Computed values

amorphous ternary oxide containing indium and gallium in a mole ratio of 1 to 1, O atom (neighbours Ga at 1.92 Å (which has 4 O), In at 2.12 Å (5 O), In at 2.15 Å (5 O); 2.53 Å from the defect) at an O vacancy (charge 0; the missing O was bonded to 3 Ga; nearest metals Ga at 1.5 Å, Ga at 1.7 Å, Ga at 2.5 Å, In at 3.0 Å and Ga at 3.3 Å), 1 eV line broadening, absolute energy scale set by the measured peak of ZnO by r²SCAN with half a core hole (remark: not checked against measurements; a learned potential made the glass) -> O K-edge absorption intensity at the top of peak 1 of 4 (as a cross section) 1.24 Mb, σ_peak (O K-edge, 2nd of 4 peaks) 0.66 Mb, absolute height of the 3rd of 4 oxygen K-edge absorption peaks 0.81 Mb, photoabsorption cross-section σ at O K-edge peak 4 of 4 0.71 Mb
a-InGaZnO (In:Ga:Zn = 3:1:1), In atom (neighbours O at 2.05, 2.11, 2.21 and 2.27 Å; nearest metal Zn at 2.79 Å; 2.06 Å from the defect) with the most spin in its sphere at an O vacancy (charge +1; the missing O was bonded to 2 In and 2 Zn; nearest metals Zn at 1.7 Å, In at 2.1 Å, Zn at 2.3 Å, In at 2.4 Å and In at 3.8 Å) by HSE06 on r²SCAN geometries (remark: a learned potential made the glass; it may ionize in a larger cell; this form is never the stable one in HSE06) -> atomic s spin population ρs in the PAW sphere 0.097 electrons, p-orbital spin population in the atom's PAW sphere 0.057 electrons, l = 2 spin population in the atom's PAW augmentation sphere 0.013 electrons
Si [Fd-3m], slip by 1/2[1-10] on (111), in the shuffle set, under 2% tensile biaxial strain in the plane by LDA on r²SCAN geometries (remark: not checked against measurements) -> unstable stacking energy, atoms relaxed laterally as well as along the fault normal 1507 mJ/m²
added Rh atom in a-SiO₂, in charge state 0, mean value across supercells by DFT (r2SCAN) (remark: a learned potential made the glass) -> Bader charge of rhodium (Rh) at the beginning of the diffusion hop 0.01 e, M_tot at the migration IS 1 μ_B, NN distance of Rh (initial state, IS, of the migration path) 2.03 angstrom, initial-state strain energy of the glass matrix for migration 3.91 eV